Compound, Symmetry, System, Functional, Remark, Density of states within about 0.2 eV of the Fermi level [states/eV per atom]
PtNiTe2, P-3m1, under uniaxial strain of +1.5% in the [1-100] direction, PBEsol, -, 0.646
CoAgAl, I4mm, -0.8% uniaxial strain along [001], r2SCAN, doubtful, 0.445